compound  space group  functional  remark  B/G  longitudinal sound velocity vL [km s⁻¹]  vt [km s⁻¹]  Debye-averaged speed of sound [km s⁻¹]  Debye temperature [K]  minimum lattice thermal conductivity [W/(m K)]
tetragonal ScMnFeSi2  #119  DFT-r2SCAN  metallic, and in good metals electrons carry most of the heat  1.91  6.87  3.82  4.25  521  1.4
monoclinic Cu3TiO4  #14  r²SCAN+U  -  3.57  6.04  2.73  3.07  407  1.3
orthorhombic ZrTi2Sn  #63  DFT-r2SCAN  metallic, and in good metals electrons carry most of the heat  1.96  5.51  3.04  3.38  370  0.87
VO(PO4)  P4/n  r²SCAN+rVV10  -  1.02  5.82  3.79  4.16  552  1.5